{"compound": "Ta4Pt(100) surface", "space_group": "I4/m, #87", "system": "thickness t = 7.1 Å", "method": "PET-OMAD-S (machine-learned potential)", "surface energy γ [J/m^2]": 2.55}
{"compound": "MoNi8(100) surface", "space_group": "I4/mmm, #139", "system": "thickness t = 7.4 Å", "method": "AM05", "remark": "doubtful: it includes the strain energy of another functional's geometry", "surface energy γ [J/m^2]": 3.00}
{"compound": "Li2TlCl3", "space_group": "Immm", "system": "(010) surface, 5.1 Å film", "method": "vdW-DF-C09", "surface energy γ [J/m^2]": 0.28}
{"compound": "CrIrGa2(110) surface", "space_group": "Fm-3m, #225", "system": "thickness t = 10.7 Å", "method": "WC", "remark": "doubtful: it includes the strain energy of another functional's geometry", "surface energy γ [J/m^2]": 1.31}
{"compound": "FeW3", "space_group": "Fm-3m", "system": "(110) surface, 4.4 Å film", "method": "PBEsol", "surface energy γ [J/m^2]": 3.11}
{"compound": "SrCuP(11-20) surface", "space_group": "P-6m2, #187", "system": "thickness t = 18.2 Å", "method": "r2SCAN+SOC", "remark": "doubtful: it includes the strain energy of another functional's geometry", "surface energy γ [J/m^2]": 0.98}
{"compound": "SrAu2Al2(100) surface", "space_group": "P4/nmm, #129", "system": "thickness t = 8.9 Å", "method": "r2SCAN+SOC", "surface energy γ [J/m^2]": 1.00}
{"compound": "V2MoO6(001) surface", "space_group": "P4_2/mnm, #136", "system": "thickness t = 8.2 Å", "method": "PBEsol", "surface energy γ [J/m^2]": 1.27}
{"compound": "MnRh2Ga(110) surface", "space_group": "Fm-3m, #225", "system": "thickness t = 4.2 Å", "method": "LDA", "remark": "doubtful: it includes the strain energy of another functional's geometry", "surface energy γ [J/m^2]": 2.45}
{"compound": "Cu2InSn", "space_group": "Pmmn", "system": "(100) surface, 6.1 Å film", "method": "r²SCAN", "surface energy γ [J/m^2]": 0.95}
{"compound": "Bi2SSe2(100) surface", "space_group": "Pnma, #62", "system": "thickness t = 11.5 Å", "method": "PBEsol", "surface energy γ [J/m^2]": 0.17}
{"compound": "K3InBr4(100) surface", "space_group": "I4/mmm, #139", "system": "thickness t = 6.5 Å", "method": "LDA", "remark": "doubtful: it includes the strain energy of another functional's geometry", "surface energy γ [J/m^2]": 0.15}
{"compound": "NiWO4(010) surface", "space_group": "P2_1/c, #14", "system": "thickness t = 9.3 Å", "method": "vdW-DF-cx", "remark": "doubtful: it includes the strain energy of another functional's geometry", "surface energy γ [J/m^2]": 1.04}
{"compound": "Ba2MgO3(001) surface", "space_group": "C2/c, #15", "system": "thickness t = 6.2 Å", "method": "PBEsol", "surface energy γ [J/m^2]": 0.74}
{"compound": "Ti2Ru3Ga(10-10) surface", "space_group": "P-3m1, #164", "system": "thickness t = 3.7 Å", "method": "HSE06", "remark": "doubtful: it includes the strain energy of another functional's geometry", "surface energy γ [J/m^2]": 2.94}
{"compound": "CuIn", "space_group": "I4/m", "system": "(100) surface, 9.4 Å film", "method": "PBEsol", "surface energy γ [J/m^2]": 0.94}
{"compound": "HfTiV2N4", "space_group": "R3m", "system": "(11-20) surface, 7.5 Å film", "method": "r²SCAN", "surface energy γ [J/m^2]": 2.39}
{"compound": "ZnBi2O4(010) surface", "space_group": "C2/m, #12", "system": "thickness t = 6.8 Å", "method": "HSE12s+SOC", "remark": "doubtful: it includes the strain energy of another functional's geometry", "surface energy γ [J/m^2]": 0.46}
{"compound": "orthorhombic FeB4(010) surface", "system": "thickness t = 7.9 Å", "method": "PBEsol", "surface energy γ [J/m^2]": 3.94}
{"compound": "Cr2AlB2(100) surface", "space_group": "Cmmm, #65", "system": "thickness t = 5.8 Å", "method": "MACE-MPA-0 (machine-learned potential)", "surface energy γ [J/m^2]": 2.92}
{"compound": "Pd7Al3(110) surface", "space_group": "C2/m, #12", "system": "thickness t = 15.4 Å", "method": "r2SCAN+D3(BJ)", "remark": "doubtful: it includes the strain energy of another functional's geometry", "surface energy γ [J/m^2]": 2.21}
{"compound": "CrFe5Ni6(100) surface", "space_group": "C2/m, #12", "system": "thickness t = 12.1 Å", "method": "BEEF-vdW", "remark": "doubtful: it includes the strain energy of another functional's geometry", "surface energy γ [J/m^2]": 2.14}
{"compound": "Fe5Al6(001) surface", "space_group": "Immm, #71", "system": "thickness t = 17.7 Å", "method": "PBEsol", "surface energy γ [J/m^2]": 2.14}
{"compound": "Rh2NiZn3(10-10) surface", "space_group": "P-3m1, #164", "system": "thickness t = 10.8 Å", "method": "BEEF-vdW", "remark": "doubtful: it includes the strain energy of another functional's geometry", "surface energy γ [J/m^2]": 1.81}